First-principles data

With rev-vdW-DF2, we obtain for a 6-layer stack of BN in Ab Bc Ca Ab Ca Ab stacking (sites lettered from the bottom, anions in capitals) (remark: not checked against measurements) a spacing between the facing atomic planes of layers 1 and 2 (from the bottom) of 3.272 Å, a spacing between the facing atomic planes of layers 2 and 3 (from the bottom) of 3.261 Å, a spacing between the facing atomic planes of layers 3 and 4 (from the bottom) of 3.260 Å, a spacing between the facing atomic planes of layers 4 and 5 (from the bottom) of 3.258 Å and a spacing between the facing atomic planes of layers 5 and 6 (from the bottom) of 3.269 Å.